Formula; Case; Method; Remark; LDOS at E_F (cation plane 1) [per eV per cation]; LDOS at E_F (cation plane 2) [per eV per cation]; LDOS at E_F (cation plane 3) [per eV per cation]; LDOS at E_F (cation plane 4) [per eV per cation]; LDOS at E_F (cation plane 5) [per eV per cation]; LDOS at E_F (cation plane 6) [per eV per cation]
a shorted capacitor of wurtzite Al0.67Sc0.33N (0001) between Pt(111) electrodes; 8 cation planes thick, ordered alloy with zigzag chains of the rarer cation, fcc Pt strained to fit the film, abrupt single-domain model, with 1/3 H added for each outermost cation at its top interface, polarized away from the top interface, planes counted from the interface that the polarization points away from; r²SCAN+rVV10; not checked against measurements; 0.017; 0.0025; 0.00027; 8e-05; 0.00030; 0.00072